First-principles data

A hydroxyl's O at interstitial H (charge +1) in amorphous In-Ga-Zn oxide (In:Ga:Zn = 1:2:1) was studied in r2SCAN with a full core hole (remark: such values missed their lab check; a learned potential made the glass; some sites include a lasting rearrangement of the glass), where its 1-standard-deviation spread in the center of gravity of the O K-edge absorption spectrum over 32 sites equals 0.25 eV, its E_centroid (O K-edge XAS, 528–548 eV, 1 eV broadening, calibrated to expt. ZnO peak, avg. of the 8 sites bonded to 2 Ga) equals 539.50 eV, its E_centroid (O K-edge XAS, 528–548 eV, 1 eV broadening, calibrated to expt. ZnO peak, avg. of the 5 sites bonded to 1 Ga + 1 Zn) equals 539.49 eV, its E_centroid (O K-edge XAS, 528–548 eV, 1 eV broadening, calibrated to expt. ZnO peak, avg. of the 3 sites bonded to 2 In + 1 Zn) equals 539.14 eV, its E_centroid (O K-edge XAS, 528–548 eV, 1 eV broadening, calibrated to expt. ZnO peak, avg. of the 5 sites bonded to 1 In + 1 Ga) equals 539.62 eV and its site-averaged O K-edge XANES centroid for O coordinated by 1 In + 1 Ga + 1 Zn (3 sites, range 528–548 eV, broadening 1 eV, aligned to the experimental ZnO peak) equals 539.55 eV.
water-induced Ga–O bond scission in aqueous GaCl2(H2O)-OGa(OH)2(H2O) (a molecular model of Ga2O3) (3 further explicit waters, in pure water, hydrolysis) was studied in ωB97M-V/SMD//B3LYP-D4 (remark: this method missed its lab check; includes the metal's uptake of water; the metal may hold too few waters; forms with a further bridge, which can be much lower, were left out), where its E_el(reactant complex) − E_el(separated reactants) equals -59.7 kJ/mol, its classical barrier height for Ga–O bond rupture relative to separated reactants equals -40.0 kJ/mol and its electronic energy of the product complex relative to the isolated reactants equals -58.2 kJ/mol.
A Bi-for-Sn substitution (Bi_{Sn}) in rutile SnO2 (net spin 0 μB at charge +1 and 1 μB at charge 0) was studied in HSE06 (remark: such values missed their lab check), where its ΔE_rel at q = +1, initial geometry q = 0 equals 0.96 eV, its S_HR in charge state +1, from the geometry of charge state 0 equals 15, its effective phonon frequency ħΩ for charge state +1 in the +1/0 configuration coordinate diagram equals 59 meV, its effective phonon frequency ħΩ for charge state 0 in the +1/0 configuration coordinate diagram equals 53 meV and its PL FWHM (0 K, hole capture, initial charge 0) equals 0.57 eV.
Within HSE06 ΔSCF on r2SCAN+rVV10 geometries, a C atom (in C9H21O3Ti; bonded to 3 H and C; one of 6 alike) of the adsorbed product of the step O-H* + Ti(OiPr)4 → O-Ti(OiPr)3* + iPrOH on bixbyite-phase In2O3(111) after hydroxylation, with 3.4 OH/nm² in bridging positions (coverage 0.56 per nm²) (remark: its lab check passed, but had no case like this; the product may have lower forms) is found to have a C 1s binding energy (referenced to the vacuum level of the adsorbate-free surface, calibrated to one measured line) of 289.42 eV.
Within HSE06 ΔSCF on r2SCAN+rVV10 geometries, an F atom (in a molecule with no bond to the surface; bonded to C; one of 6 alike) of intact adsorbed hexafluoroacetylacetone (enol) on amorphous SiO2 surface with Si-CH3 species at an areal density of 4.1 nm⁻² (coverage 0.69 per nm²) (remark: not checked against measurements; one small patch, and a learned potential made the glass; at best metastable, as a reacted form is lower) is found to have a F 1s binding energy shift with respect to F bonded to C in Hhfac vapor, average of 6 like atoms of -1.11 eV.
Within r2SCAN, GeTe in R3m (polar rhombohedral structure, in biaxial tension in (11-20), equal strains in the plane, free along its normal) (remark: not checked against measurements; in r2SCAN an instability sets in before the peak) is found to have a biaxial σ_ideal (true stress, first peak) of 3.60 GPa, a biaxial engineering strain at peak stress of 12 % and a theoretical strength as a fraction of the biaxial elastic modulus of 0.051.
Within r2SCAN, P trapped at a vacancy of Ta in TaN in P-6m2 (P next to 2 N) (remark: not checked against measurements; the small cell strains the interstitial, raising its energy) is found to have a binding energy of interstitial phosphorus to the vacancy excluding ZPE (positive for attraction) of 5.58 eV and an interstitial P–vacancy binding energy including zero-point energy (positive = attractive) of 5.63 eV.
An In-for-Al substitution (In_{Al}) in alpha-Al2O3 in R-3c (net spin 1 μB at charge -1 and 0 μB at charge -2) was studied in HSE06 (remark: one charge is never the lowest (negative U); such barriers missed their lab check, and real ones can be far lower), where its classical barrier to electron trapping by the defect in charge state -1, from configuration-coordinate curves equals 0.07 eV and its ΔE_b for e⁻ capture (Marcus), initial charge state -1 equals 0.07 eV.
A C atom (in C11H19O2; bonded to 4 C; one of 2 alike) of reacted 2,2,6,6-tetramethyl-3,5-heptanedione (enol) (split into C11H19O2 (on Hf) and H (on O)) on hydroxylated monoclinic HfO2(-111), with 2.3 terminal OH and 2.3 bridging OH per nm² (coverage 0.57 per nm²) was studied in r2SCAN on r2SCAN+rVV10 geometries (remark: other products may be lower), where its ground-state Bader charge of C equals 0.07 e, its Bader charge on C in the core-hole state, including the charge of the hole equals -0.99 e, its adsorbate's uptake of Bader electrons in response to core ionisation (overstates the charge transfer) equals 0.11 and its highest minus lowest initial-state C 1s core-level shift (CLS) among like atoms equals 0.06 eV.
MoOCl3 adsorbed on Mo(110) precovered with 14.3 Al per nm² (1.12 nm² cell) was studied in r2SCAN+rVV10//rev-vdW-DF2 (remark: the same calculation in rev-vdW-DF2 missed its lab check on clean surfaces; it may split as it lands; an adsorbed state may be short-lived), where its adsorption energy difference from the bare surface (positive if weaker) equals 1.95 eV.
Within r2SCAN, a Ni-for-B substitution (Ni_{B}) in c-BAs (in its lowest form at each charge) (remark: not checked against measurements) is found to have a relaxation volume of the defect with charge 0 of 10.2 Å^3, a dE_f/dε for biaxial strain in the (001) plane, tension positive, q = 0 of -138 meV/% and a slope of defect formation energy vs. axial tensile strain, uniaxial stress in the [110] direction, q = 0 of -68 meV/%.
the exchange reaction RuHF4(g) + BH3(g) → RuH2F3(g) + BH2F(g) was studied in ωB97M-V//ωB97X-D3(BJ) (remark: not checked against measurements; a species has a lower, rearranged form; a species is a high-lying doublet, not what would really form), where its Δ_rH(298 K) equals -64.1 kJ/mol, its ΔG_rxn (100 °C, 1 bar) equals -72.7 kJ/mol, its ΔG_rxn (200 °C, 1 bar) equals -74.8 kJ/mol, its ΔG_rxn (300 °C, 1 bar) equals -76.7 kJ/mol and its ΔG_rxn (400 °C, 1 bar) equals -78.5 kJ/mol.
lanthanum-doped ZrO2, antipolar orthorhombic phase (Pbca), 12.5% of cation sites doped, 3.12% of oxygen sites vacant as compensation (clamped to the polar phase's (001) plane at +2% biaxial strain, in its own lowest orientation, one quasi-random Zr28La4O62 cell) was studied in HSE06 on r2SCAN+rVV10 geometries (remark: not checked against measurements; the polar phase is strongly distorted), where its ΔE relative to the polar Pca2_1 film equals -10.3 meV per formula unit.
the aqueous conversion of [Ce(HPO4)(H2PO4)(H2O)4] (distorted pentagonal bipyramidal, doublet, ligand bound by 3 phosphoryl O, protonated at phosphoryl O ×3) to [Ce(HPO4)(H2PO4)(H2O)7] (tricapped trigonal prismatic, doublet, ligand bound by 2 phosphoryl O, protonated at phosphoryl O ×3) (balanced by liquid water; ligand, in any protonation state: phosphate) was studied in PBE0-D3(BJ)/SMD//B3LYP-D4 with no outer waters (remark: not checked against measurements), where its standard-state Gibbs free energy change (25 °C) equals 24.7 kJ/mol.
An ordered monolayer of the thiol C4H10S (R-SH → RS* + H*, R = butyl, H* on a surface anion) on bare AlN(10-10) (2.59 molecules per nm², 2 per cell) was studied in rev-vdW-DF2 (remark: this kind of calculation missed its lab check; such changes were mostly too negative), where its work function shift ΔΦ on coating (vacuum-level step, excluding band bending) equals -0.84 eV.
*Al(CH2CHCH2)(CH3) → *Al(CH3) + *CH2CHCH2 on the Al-terminated (100) facet of NiAl was studied in harmonic transition-state theory on rev-vdW-DF2 (remark: this method missed its lab check on barriers), where its 200 °C forward rate constant, log10(k/s⁻¹) equals 12.0, its 300 °C forward rate constant, log10(k/s⁻¹) equals 12.1, its 400 °C forward rate constant, log10(k/s⁻¹) equals 12.1 and its log10 k_b (s⁻¹ per site, unit coverages) at 300 °C equals 2.5.
the gas-phase conversion of B(CH3)3 to B(CH3)2(OCH3) via protonolysis by CH3OH with release of CH4 was studied in transition-state theory with Eckart tunneling on PBE0-D3(BJ)//ωB97X-D3(BJ) (remark: the same calculation in ωB97M-V missed its lab check on rates), where its log10 rate constant (cm3 molecule-1 s-1, 100 °C, high-P limit) equals -24.6, its log10 rate constant (cm3 molecule-1 s-1, 200 °C, high-P limit) equals -22.6, its log10 rate constant (cm3 molecule-1 s-1, 300 °C, high-P limit) equals -21.2 and its log10 rate constant (cm3 molecule-1 s-1, 400 °C, high-P limit) equals -20.1.
the aqueous cleavage of the Si-O bond of Si(OSiH3)2F-OSiH3 (a cluster model of SiO2) by acid hydrolysis with H3O⁺ (3 further explicit waters, etchant at 1 mol/L, associative path) was studied in ωB97M-V/SMD//B3LYP-D4 (remark: this method missed its lab check; the change with temperature is unreliable; probably too high, as the hydronium must stay beside the bond), where its log₁₀(k_TST/s⁻¹) per bond (80 °C, [etchant] = 1 M) equals -2.5 and its log₁₀(k_TST/s⁻¹) per bond (160 °C, [etchant] = 1 M) equals -1.7.
Within harmonic transition-state theory on RPBE//rev-vdW-DF2, RhCl3* dissociation to RhCl2* + Cl* on the Si-terminated (011) surface of MnP-type RhSi, axes ordered b < a < c, with a precoverage of 12.6 Si per nm² (1.58 nm² cell) (remark: the surface itself rearranges; the layer rearranges into a higher form than its reference, and a lower one may exist; it may split as it lands; the search may have missed a lower arrangement of the layer; only an estimate, as no saddle converged; may be too fast, as any rise to the separated fragments isn't counted) is found to have a 200 °C forward rate constant, log10(k/s⁻¹) of 7.4, a 300 °C forward rate constant, log10(k/s⁻¹) of 8.2 and a 400 °C forward rate constant, log10(k/s⁻¹) of 8.8.
Within ωB97M-V//ωB97X-D3(BJ), the gas-phase conversion of TiCl2F2 to TiClF3 via protonolysis by HF with release of HCl is found to have a κ_Eck at 100 °C for the highest-lying TS of 1.2, a κ_Eck at 200 °C for the highest-lying TS of 1.1, a κ_Eck at 300 °C for the highest-lying TS of 1.1 and a κ_Eck at 400 °C for the highest-lying TS of 1.1.
Within PBE0-D3(BJ)/SMD//B3LYP-D4, aqueous Ge-Si scission with OH⁻ as the etching species (GeH2(SiH3)-SiH3 cluster for SiGe) (no further explicit waters, etchant at 1 mol/L, direct path with no adduct) (remark: this method missed its lab check; no saddle was found, so a constrained structure stands in for it; with so few waters the separated reactants lie too high, so the etchant seems too reactive) is found to have a relative Gibbs free energy of TS1 (Ge-O bond making, Ge-Si bond breaking, 25 °C, separated reactants = 0) of 71.9 kJ/mol.
Within PBEsol (partly with r2SCAN force constants) + T-matrix and Boltzmann transport, a Pt-for-Zn substitution (Pt_{Zn}) in wurtzite ZnO (charge -1, 1 unpaired electron, Pt relaxed off the site, no free-carrier scattering, 1e20 defects/cm³, averaged over directions) (remark: the same calculation in r2SCAN missed its lab check on dopants that give free carriers; the defect's scattering is probably a little low; leaves out scattering by the defect's spin or reorientation) is found to have a 200 K lattice thermal conductivity of 25.0 W/m·K, a 400 K lattice thermal conductivity of 15.5 W/m·K and a 600 K lattice thermal conductivity of 11.1 W/m·K.
the Au monomer at an A step (square microfacet) on Os(0001) was studied in transition-state theory on RPBE with r2SCAN+rVV10's prefactor (remark: the same calculation in r2SCAN+rVV10 missed its lab check on barriers; only a scale, as the barrier is under 3 kT), where its single-path rate of adatom descent at the step via the hopping mechanism at 25 °C equals 1.9e+11 s⁻¹, its single-path rate of adatom descent at the step via the hopping mechanism at 100 °C equals 2.8e+11 s⁻¹, its single-path rate of adatom descent at the step via the hopping mechanism at 250 °C equals 4.1e+11 s⁻¹ and its single-path rate of adatom descent at the step via the hopping mechanism at 400 °C equals 5.2e+11 s⁻¹.
nitrogen substituting for oxygen near the interface of amorphous SiO2 on amorphous InGaZnO4 (2.5 Å into the amorphous InGaZnO4 from interface 1, at a site bonded to 1 Ga + 1 In + 1 Zn) was studied in HISS (remark: one site in one model; a metastable level in HSE06; a nearby site is lower; a lower state of another sort isn't counted; includes a wider rearrangement of the stack; not converged with the cell's size; an unsure charge correction; the same calculation in HSE06 missed its lab check), where its (+4/+3) charge transition level above the VBM of amorphous InGaZnO4 equals 2.45 eV.